Calculated properties

1. InGa3N4 (space group P-43m): DFT-PBEsol mixing enthalpy with respect to F-43m InN and F-43m GaN 41.77 meV/atom
2. InGaN2 (space group P-4m2): DFT-PBE (remark: doubtful: it includes the strain energy of another functional's geometry) mixing enthalpy with respect to F-43m InN and F-43m GaN 36.90 meV/atom